Task: estimate the DFT-PBEsol result for Li4NbO4 (I4/m) (at 12 GPa).
Answer: cell length a 7.329 Å, lattice parameter c 3.138 Å, density ρ 3.639 g/cm3, average distance from each atom to its closest neighbor 1.832 Å, minimum first-shell distance around O 1.822 Å and first-shell O bond distance (max.) 1.998 Å